Hf11N12 [P-1], interstitial Te / r²SCAN / binding energy of one added Te atom -6.04 eV / volume that one added Te atom takes up 18.4 Å³ / change of the cell's net moment with one Te atom added 0.00 μB